According to HISS, an O vacancy with 2 Al in place of 2 Hf beside it near the interface of amorphous HfO2 on amorphous In2O3 (5.4 Å into the amorphous HfO2 from interface 1) (remark: one site in one model; a nearby site is lower; a lower state of another sort isn't counted; a lower structure may be missing; includes a wider rearrangement of the stack; a hybrid's energy for a metal is a doubtful reference; not checked against measurements) has a passivation reaction energy (negative if exothermic) exchanging atoms with fcc Al and hcp Hf (Fermi level at mid-gap of amorphous In2O3) of 5.82 eV.
At the transition-state theory on RPBE with PBEsol's prefactor level, a single Cu adatom on Pd(111) (remark: the same calculation in r2SCAN+rVV10 missed its lab check on barriers; the slab's magnetism may be an artefact; only a scale, as the barrier is under 3 kT) shows a hopping rate per path in the easiest direction at 250 °C of 2.1e+11 s⁻¹ and a hopping rate per path in the easiest direction at 400 °C of 3.6e+11 s⁻¹.